crystal, space group, system, theory, result
CdTe2, Pa-3, temperature: 300, DFT (r2SCAN), "lattice thermal conductivity along the most conductive direction at 300 K (BTE, r2SCAN) 0.71 W m⁻¹ K⁻¹; directionally averaged lattice thermal conductivity κl at 300 K for a monoisotopic composition (Peierls–Boltzmann equation, r2SCAN) 0.71 W m⁻¹ K⁻¹; proportion of heat-carrying phonon scattering due to four-phonon interactions in an r2SCAN BTE calculation at 300 K 14.0 %; κ-weighted median phonon MFP (r2SCAN, BTE, 300 K) 13.6 nm; phononic thermal conductivity κph parallel to the crystallographic a axis at 300 K from the BTE at the r2SCAN level 0.71 W m⁻¹ K⁻¹; κph(300 K) parallel to b from the Peierls–Boltzmann equation at the r²SCAN level 0.71 W m⁻¹ K⁻¹"
CaAlTiN3, "P21, monoclinic", -, DFT (r2SCAN), "lattice thermal conductivity along the most conductive direction at 300 K (BTE, r2SCAN) 18.36 W m⁻¹ K⁻¹"